{"formula": "wurtzite AlN with Mg on 8.33% of the cation sites and Ta on 4.17% of the cation sites", "case": "stress-free, one quasi-random Al42Mg4Ta2N48 cell", "xc": "HSE06", "remark": "not checked against measurements", "lattice constant a [Å]": 3.143, "lattice constant c [Å]": 4.995}